Calculated properties

Q: What does r2SCAN+D3(BJ)-ATM give for Sc substituting for Ba in Ba3W2O9 (R-3c) (1 in 6)?
A: The total spin moment per cell is 1 μ_B and the largest single-site spin moment (m_max) is 0.191 μ_B.

Q: What does r2SCAN+rVV10 give for Pt_Au (next to 10 Au and 2 Cr) in Cr-Au compound CrAu₈ (I4/mmm, tetragonal) (1 out of 24) (remark: doubtful)?
A: The total spin moment per cell is 13.56 μ_B.

Task: estimate the DFT (PBEsol) result for neutral Va_O (site 1 of 2) in lithium titanium oxide Li₂TiO₃ (C2/c, monoclinic) (supercell of 36 atoms) (remark: doubtful: the cell isn't fully relaxed).
Answer: total spin moment per cell 1.57 μ_B and largest single-site spin moment (m_max) 0.283 μ_B

Q: What does DFT (PBEsol) give for As_Te (site 1 of 2) in Ga₂Ag₂STe₃ (C2, monoclinic) (1 out of 12) (remark: doubtful: the moment doesn't fit the electron count, so bands are partly filled on this k-mesh)?
A: The total spin moment per cell is 0.819 μ_B and the largest single-site spin moment (m_max) is 0.161 μ_B.

Q: What does vdW-DF-cx give for neutral Va_Mo in vanadium tungsten molybdenum telluride V₂WMoTe₈ (P3m1, trigonal) (supercell of 48 atoms) (remark: doubtful: the moment doesn't fit the electron count, so bands are partly filled on this k-mesh)?
A: The total spin moment per cell is 7.494 μ_B and the largest single-site spin moment (m_max) is 1.128 μ_B.

Task: estimate the TASK result for Pt substituting for Ta in wolframite InTaO4 (P2/c) (25% Pt).
Answer: total spin moment per cell 1 μ_B and largest single-site spin moment (m_max) 0.377 μ_B

Task: estimate the DFT-LDA result for neutral Va_O in BaLiOH (P4/nmm, tetragonal) (supercell of 32 atoms) (remark: doubtful).
Answer: total spin moment per cell 0.148 μ_B and largest single-site spin moment (m_max) 0.006 μ_B

Q: What does HSE12 give for neutral Va_Fe in strontium actinium iron oxide SrAcFeO₄ (I4mm, tetragonal) (supercell of 35 atoms)?
A: The total spin moment per cell is 17 μ_B and the largest single-site spin moment (m_max) is 3.662 μ_B.

Q: What does r2SCAN+rVV10 give for P_S in Mo₂SSe₂Te (P6̄m2, hexagonal) (x_P = 25%) (remark: doubtful)?
A: The total spin moment per cell is 0.101 μ_B and the largest single-site spin moment (m_max) is 0.035 μ_B.

Q: What does r2SCAN meta-GGA give for neutral Va_Sb (site 1 of 5) in Ga₆PSb₅ (P3m1, trigonal) (supercell of 36 atoms) (remark: doubtful)?
A: The total spin moment per cell is 0.981 μ_B and the largest single-site spin moment (m_max) is 0.116 μ_B.

Q: What does DFT-LDA give for V substituting for Si in HfSiO4 (I41/amd) (1 in 8)?
A: The total spin moment per cell is 0.999 μ_B and the largest single-site spin moment (m_max) is 0.832 μ_B.

Task: estimate the r2SCAN meta-GGA result for F_O (next to 3 Co and 1 Cu) in copper cobalt chromium oxide Cu₂CoCrO₄ (C2/m, monoclinic) (1 out of 16).
Answer: total spin moment per cell 9 μ_B and largest single-site spin moment (m_max) 2.658 μ_B

Task: estimate the DFT (PBEsol) result for neutral Va_Ga (site 1 of 2) in scandium indium gallium nitride ScInGaN₃ (P3m1, trigonal) (supercell of 36 atoms).
Answer: total spin moment per cell 3 μ_B and largest single-site spin moment (m_max) 0.566 μ_B

Q: What does r2SCAN+rVV10 give for neutral Va_Ba in MnBaCO₃F₂ (P6₃/m, hexagonal) (supercell of 48 atoms)?
A: The total spin moment per cell is 28 μ_B.

Task: estimate the SOGGA result for Ba substituting for Na in KNa2VO4 (I-42m) (1 in 8).
Answer: total spin moment per cell 1 μ_B and largest single-site spin moment (m_max) 0.219 μ_B

Q: What does DFT-LDA give for C_O (site 2 of 8) in β-TaBiO₄ (x_C = 6.25%)?
A: The total spin moment per cell is 1.999 μ_B and the largest single-site spin moment (m_max) is 0.666 μ_B.

Task: estimate the HSE06 hybrid DFT result for Fe substituting for Mn in beta-MnO2 (P42/mnm) (1 in 8).
Answer: total spin moment per cell 1 μ_B and largest single-site spin moment (m_max) 2.547 μ_B

Task: estimate the r2SCAN+rVV10 result for Sb_Pt in CsHPtF₆ (C2, monoclinic) (1 out of 4).
Answer: total spin moment per cell 1 μ_B and largest single-site spin moment (m_max) 0.292 μ_B

Task: estimate the mBEEF result for Ta_Hf in vacancy-ordered double perovskite HfRb₂Cl₆ (1 out of 4).
Answer: total spin moment per cell 0.998 μ_B and largest single-site spin moment (m_max) 0.785 μ_B

Q: What does BLYP give for In_Zn (next to 2 S and 2 Se) in Zn₃Cd₂S₂Se₃ (Imm2, orthorhombic) (1 out of 9) (remark: doubtful: the moment doesn't fit the electron count, so bands are partly filled on this k-mesh)?
A: The total spin moment per cell is 0.833 μ_B and the largest single-site spin moment (m_max) is 0.252 μ_B.

Q: What does r2SCAN meta-GGA give for neutral Sb_Ga (site 5 of 5) in Al₂Ga₅As₄Sb₃ (P1, triclinic) (supercell of 42 atoms) (remark: doubtful)?
A: The total spin moment per cell is 0.181 μ_B and the largest single-site spin moment (m_max) is 0.016 μ_B.

Task: estimate the rVV10 result for In_Sn (next to 3 Br and 3 I) in Sn₃Br₂I₄ (P3̄m1, trigonal) (1 out of 12) (remark: doubtful: the moment doesn't fit the electron count, so bands are partly filled on this k-mesh).
Answer: total spin moment per cell 0.556 μ_B and largest single-site spin moment (m_max) 0.169 μ_B

Q: What does mBEEF give for Sb_Se in CsHSe (R3m, rhombohedral) (1 out of 16)?
A: The total spin moment per cell is 1.007 μ_B.

Task: estimate the PBEsol+U result for Se_Ni in barium nickel oxide BaNiO₃ (P6₃mc, hexagonal) (1 out of 6).
Answer: total spin moment per cell 2 μ_B and largest single-site spin moment (m_max) 1.707 μ_B

Task: estimate the PBEsol+D3(BJ) result for Ge substituting for P (next to 4 In) in InGaPAs (P-4m2) (1 in 8) (remark: doubtful).
Answer: total spin moment per cell 0.249 μ_B and largest single-site spin moment (m_max) 0.070 μ_B

Q: What does DFT (PBEsol) give for Mn substituting for Al (next to 1 C and 3 N) in Al6C3N2 (R-3m) (1 in 24)?
A: The total spin moment per cell is 3.999 μ_B and the largest single-site spin moment (m_max) is 3.220 μ_B.

Task: estimate the r2SCAN meta-GGA result for a neutral Pb vacancy (site 2 of 3) in Pb5SnSe6 (P-3m1) (36-atom cell) (remark: doubtful: the moment doesn't fit the electron count, so bands are partly filled on this k-mesh).
Answer: total spin moment per cell 1.779 μ_B and largest single-site spin moment (m_max) 0.107 μ_B

Q: What does r2SCAN+D3(BJ) give for neutral Va_Mg (next to 3 S and 1 Se) in Cd₅Mg₂S₅Se₂ (Cm, monoclinic) (supercell of 28 atoms) (remark: doubtful: the moment doesn't fit the electron count, so bands are partly filled on this k-mesh)?
A: The total spin moment per cell is 1.421 μ_B and the largest single-site spin moment (m_max) is 0.305 μ_B.

Q: What does r2SCAN+D3(BJ) give for neutral Va_In (site 3 of 8) in In₈Te₃Se₄S (P3m1, trigonal) (supercell of 48 atoms) (remark: doubtful: the moment doesn't fit the electron count, so bands are partly filled on this k-mesh)?
A: The total spin moment per cell is 0.556 μ_B and the largest single-site spin moment (m_max) is 0.058 μ_B.

Q: What does DFT-LDA give for Si_As in In₆P₄AsSb (P3m1, trigonal) (1 out of 4) (remark: doubtful: the moment doesn't fit the electron count, so bands are partly filled on this k-mesh)?
A: The total spin moment per cell is 0.554 μ_B and the largest single-site spin moment (m_max) is 0.093 μ_B.

Q: What does mTASK give for Hg_Ga in ordered Ga₀.₂Al₀.₈N (I4/m, tetragonal) (1 out of 4)?
A: The total spin moment per cell is 0.925 μ_B and the largest single-site spin moment (m_max) is 0.154 μ_B.

Task: estimate the HISS result for Sr substituting for Rb in Rb2Ag2HfS4 (C222) (1 in 8) (remark: doubtful).
Answer: total spin moment per cell 0.500 μ_B and largest single-site spin moment (m_max) 0.048 μ_B